Formula & Space group & Case & Theory & V/N [Å3/atom] \\
\hline
Al2SiSe & I-42d & at 4 GPa & WC & 22 \\
cubic Ir$_3$ZrB & Pm$\bar{3}$m & - & PET-OMat-S (machine-learned potential) & 15 \\